Relaxed structures from a DFT study of the aqueous cleavage of the In-P bond of In(OH)2(H2O)-PH2 (a cluster model of InP) by HF; 4 further explicit waters

They can include metastable forms and fragments. Learned potentials proposed many of the starting structures.

The reactants' complex (1 F, 15 H, 1 In, 7 O and 1 P atoms, singlet), relaxed in B3LYP-D4 in a continuum of water:
25
pbc="F F F"
O -0.809 0.973 1.242
In 1.104 0.658 0.179
O 0.554 -1.093 -0.83
O 1.608 -0.666 2.061
P 3.065 2.197 0.358
F -0.735 -0.871 2.993
O -1.355 -2.277 0.776
O -1.218 -0.201 -2.568
O -0.063 1.943 -1.441
O -2.802 -0.112 -0.245
H -0.859 0.31 2.006
H 1.333 -1.622 -1.06
H 2.193 -0.202 2.681
H 0.738 -0.818 2.553
H 3.99 1.124 0.484
H 3.216 2.299 -1.053
H -1.167 -1.854 1.648
H -2.454 -0.102 -1.161
H -0.625 -1.947 0.196
H -0.512 -0.692 -2.055
H -1.184 -0.518 -3.483
H -0.536 1.301 -2.032
H 0.559 2.421 -2.013
H -1.574 0.719 0.654
H -2.467 -0.969 0.113

The products' complex (1 F, 15 H, 1 In, 7 O and 1 P atoms, singlet), relaxed in B3LYP-D4 in a continuum of water:
25
pbc="F F F"
O -0.408 1.632 0.774
In -0.003 -0.591 0.538
O 1.926 -0.316 -0.15
O 0.295 -2.868 0.547
P 0.522 1.432 -2.924
F -0.159 -0.784 2.593
O -1.661 -0.738 -0.685
O -0.544 1.697 3.489
O 2.721 -2.812 -0.561
O -2.808 1.641 -0.479
H -1.297 1.821 0.369
H 1.881 0.265 -0.93
H 1.215 -3.045 0.196
H 0.265 -3.252 1.439
H -0.179 0.505 -3.739
H 0.807 2.337 -3.98
H 2.568 -1.826 -0.465
H -2.082 -1.607 -0.605
H 3.479 -3.015 0.008
H 0.24 2.047 3.939
H -0.365 0.735 3.36
H -0.479 1.854 1.738
H -0.641 2.113 -2.481
H -2.524 0.697 -0.647
H -2.765 2.077 -1.344

An intermediate (1 F, 15 H, 1 In, 7 O and 1 P atoms, singlet), relaxed in B3LYP-D4 in a continuum of water:
25
pbc="F F F"
O -1.564 0.101 -0.459
In -0.608 0.226 1.391
O -0.419 -2.13 1.44
O -0.275 2.498 0.968
P -1.335 0.47 3.776
F 1.442 0.13 0.958
O 0.385 -3.081 -0.937
O 0.123 0.545 -2.476
O 0.696 2.98 -1.466
O 2.127 -1.015 -1.271
H -1.963 -0.777 -0.551
H -1.256 -2.552 1.692
H -1.099 3.006 1.044
H 0.091 2.706 0.058
H -2.294 -0.577 3.68
H -2.274 1.495 3.474
H 1.97 -0.568 -0.396
H -0.299 -2.982 -1.618
H -0.174 -2.519 0.552
H -0.534 0.342 -1.748
H 0.904 0.004 -2.237
H 1.658 3.094 -1.44
H 0.547 2.1 -1.912
H 1.062 -2.392 -1.152
H 3.086 -1.102 -1.371

An intermediate (1 F, 15 H, 1 In, 7 O and 1 P atoms, singlet), relaxed in B3LYP-D4 in a continuum of water:
25
pbc="F F F"
O -0.491 -1.198 0.537
In 0.436 0.809 -0.007
O 1.111 2.528 -0.992
O -0.867 0.481 -1.856
P -1.764 1.949 1.131
F 0.863 -2.776 -0.977
O 1.531 0.771 1.808
O 2.009 -0.519 -0.992
O 0.355 -1.188 3.117
O -0.627 -1.932 -2.914
H -0.024 -1.92 0.022
H 1.682 3.029 -0.392
H -0.798 -0.428 -2.284
H -0.648 1.123 -2.551
H -1.515 2.999 2.037
H -2.605 1.128 1.909
H 2.209 -0.24 -1.9
H 1.502 1.648 2.221
H -1.466 -2.417 -2.925
H 0.832 -0.379 2.753
H 1.654 -1.465 -1.054
H -0.307 -0.843 3.734
H -2.707 2.559 0.28
H -0.075 -2.365 -2.202
H -0.289 -1.353 1.496

An intermediate (1 F, 15 H, 1 In, 7 O and 1 P atoms, singlet), relaxed in B3LYP-D4 in a continuum of water:
25
pbc="F F F"
O -0.219 1.89 0.751
In -0.067 -0.366 0.296
O 2.012 -0.348 0.628
O 0.158 -2.613 -0.2
P 0.326 0.326 -2.358
F -0.445 -0.866 2.323
O -2.103 -0.456 -0.245
O -0.448 1.518 3.443
O 2.799 -2.529 -0.616
O -2.698 2.125 -0.33
H -1.098 2.177 0.388
H 2.381 0.497 0.33
H -0.394 -2.883 -0.951
H 1.106 -2.763 -0.476
H 0.349 -0.727 -3.295
H 1.525 0.983 -2.701
H 3.059 -2.333 -1.528
H -2.612 -0.908 0.445
H 2.643 -1.634 -0.182
H 0.362 1.655 3.957
H -0.43 0.564 3.171
H -0.287 1.969 1.737
H -0.611 1.182 -2.973
H -2.59 1.126 -0.362
H -2.715 2.413 -1.255

The products' complex (1 F, 15 H, 1 In, 7 O and 1 P atoms, singlet), relaxed in B3LYP-D4 in a continuum of water:
25
pbc="F F F"
O -1.664 -0.495 -1.409
In -0.267 0.551 0.094
O 1.046 1.421 1.788
O -0.68 -1.247 1.51
P 0.173 -0.988 -4.153
F 0.15 2.163 -1.165
O 1.33 -0.65 -0.545
O -1.976 1.389 0.979
O -2.004 0.215 3.332
O 3.013 -0.363 1.467
H -1.211 -0.663 -2.269
H 1.858 0.844 1.845
H -1.144 -0.89 2.316
H 0.138 -1.662 1.827
H -0.132 -0.613 -5.486
H 0.678 -2.273 -4.472
H -2.099 0.776 2.501
H 1.669 -0.313 -1.388
H -2.902 -0.067 3.563
H 0.605 1.357 2.652
H -1.919 2.355 0.939
H -2.448 0.038 -1.625
H 1.434 -0.343 -4.101
H 3.866 -0.008 1.176
H 2.487 -0.536 0.626
